crystal, symmetry, case, functional, remark, result, measured
Zn4B6O13, I-43m, (110) surface, DFT (PBEsol), -, IP 6.02 eV, -
Li2HgGeSe4, "P-42m, No. 111", -, r2SCAN meta-GGA, -, B0 36 GPa, -
Co3Ni, "Pm-3m, No. 221", -, DFT (PBEsol), -, phonon-limited resistivity along the most conductive direction at room temperature 2.03 uOhm cm; average phonon-limited current spin polarization 92 %; unsigned mean current spin polarisation with phonon scattering alone 92 %; maximum current spin polarization in any direction (electron–phonon scattering only) 92 %, -
SnTa2O6, Pnma, -, r2SCAN meta-GGA, -, E_f -2.69 eV per atom, -
β-InSe, -, -, r2SCAN+rVV10, -, "r2SCAN phonon thermal conductivity in the a direction at room temperature from Boltzmann transport theory 12.11 W/mK; r2SCAN lattice thermal conductivity κL in the b direction at room temperature from the phonon Boltzmann equation 12.11 W/mK; lattice thermal conductivity κL in the c direction at room temperature from the phonon BTE with the r2SCAN functional 1.68 W/mK; κ-weighted median phonon MFP (r2SCAN, BTE, 300 K) 98.6 nm; mean κ_lat at room temperature with no phonon–isotope scattering (r2SCAN phonon BTE) 8.80 W/mK; 4ph scattering rate Γ_4ph normalised by the total rate for heat-carrying modes at room temperature (BTE with r2SCAN force constants) 16.0 %", "InSe (γ, R3m): thermal conductivity 8.5 W/(m K) (in the basal plane), thermal conductivity 0.76 W/(m K) (along c)"
ZrNbC2, P-3m1, -, linear response in PBEsol, -, electron-phonon coupling constant 0.61, -
Cs2Cl, "R-3m, No. 166", -, vdW-DF3-opt2, -, calculated band-gap energy 0.00 eV, -
NiZnAl10Ge2, "I4mm, No. 107", -, DFT (PBEsol), -, net magnetic moment μ 0.00 Bohr magnetons per atom, -
Ni6SiO8, "Fm-3m, No. 225", -, r2SCAN+U, -, volume 9.5 Å^3/atom, -
Hf2Nb5Co, "P4/mmm, No. 123", -, r2SCAN meta-GGA, -, E_f -0.07 eV per atom, -
LiCaPO4, "P31c, No. 159", -, r2SCAN meta-GGA, -, E_f -2.92 eV per atom, -
TiWRe2, "R-3m, No. 166", -, r2SCAN meta-GGA, -, net magnetic moment μ 0.00 Bohr magnetons per atom, -
SnGeTe2, "R3m, No. 160", -, r2SCAN meta-GGA, -, E_f -0.16 eV per atom, -
NbMnFeCo, "F-43m, No. 216", -, r2SCAN meta-GGA, -, modulus of rigidity 81 GPa; modulus of elasticity 212 GPa, -
Si3As4, "I-42m, No. 121", -, DD-RSH-CAM with spin-orbit coupling, -, calculated band-gap energy 0.42 eV, -
BeTiO3, "R-3, No. 148", -, r2SCANh, -, ion-clamped dielectric constant 4.32; min. optical phonon freq. (Γ point) 188 cm^-1; frequency of the highest optical mode at the Γ point (LO–TO splitting included) 996 cm^-1, -
TiGe7O16, Cmmm, "temperature: 300, mass of: Ti, mass: 54.9", "Boltzmann equation in r2SCAN, with Ti's mass set to 54.9", -, "average lattice thermal conductivity at room temperature (BTE, r2SCAN) with the atomic mass of one element changed 26.90 W/mK; r2SCAN Boltzmann-transport lattice thermal conductivity κl along the best-conducting direction at room temperature after mass substitution on one element 30.88 W/mK; smallest principal component of the lattice thermal conductivity tensor at room temperature from the Boltzmann transport equation with r²SCAN and a modified mass for one element 24.86 W/mK; κ_lat anisotropy ratio (max/min) at room temperature from the r2SCAN phonon BTE with mass substitution on a single element 1.24; r2SCAN BTE isotope-pure κph at room temperature, averaged over directions, with one element assigned a different mass 27.78 W/mK; mean relative phonon linewidth at room temperature (BTE, r2SCAN, one element's mass changed) 1.15 %", -
NaCuO2, "Cmcm, No. 63", temperature: 300, r2SCAN+U, -, r²SCAN+U Boltzmann transport lattice thermal conductivity κ_lat along [001] at room temperature 16.44 W/mK, -
α-AgVO3, C2/c, -, r2SCAN+rVV10, -, net magnetic moment μ 0.00 Bohr magnetons per atom, -
LiAgF4, C2/c, wavelength: 193, HSE06 hybrid DFT, -, "n(193 nm, HSE06) 1.03; double refraction at 193 nm calculated from HSE06 hybrid-functional bands 0.331", -
Hf3TiO2N4, Ibca, (111) surface, r2SCAN meta-GGA, -, IP 5.45 eV, -
CdSb2Te4, R-3m, -, r2SCAN+rVV10, -, net magnetic moment μ 0.00 Bohr magnetons per atom, -
2H-NbSe2, P63/mmc, -, r2SCAN+rVV10, the magnetic order is undecided, net magnetic moment μ 0.29 Bohr magnetons per atom, -
BaNiP2, "Pmma, No. 51", -, a fit to the RPA's screening (on r2SCAN's bands), -, range-separation parameter 1.22 Å⁻¹, -